| Formula | Space group | Case | Method | Remark | Result |
|---|---|---|---|---|---|
| α-Al2O3 | R-3c | Pd on Al's site, net spin 1 μB at charge -2 and 0 μB at charge -3 | DD-r2SCAN | such values missed their lab check | vertical emission energy if radiative (electron capture at charge -2) 0.41 eV; vertical photoionization energy (electron release from charge -3) 3.75 eV; vertical emission energy if radiative (hole capture at charge -3) 6.40 eV; vertical photoionization energy (hole release from charge -2) 9.74 eV |
| the reaction Ti(CH3NCH2)(N(CH3)2)* → Ti(N(CH3)2)* + CH3NCH2* on Si-terminated C54-TiSi2(111) | - | - | r2SCAN+rVV10//rev-vdW-DF2 | this method puts whole depositions too far uphill | reaction energy (each species adsorbed separately) -0.30 eV |